Computed values

* antifluorite Li<sub>2</sub>Te(1 1 1) slab in Fm-3m, 11.3 Å film: PBEsol ionization potential 4.54 eV
* MgAgAs-type ScAuSn: r2SCAN lattice constant a 6.464 Å, density 8.868 g/cm³, mean distance to the nearest neighbour 2.799 Å, shortest distance between two atoms 2.799 Å [lab value: a = 6.419 Å (MgAgAs type)]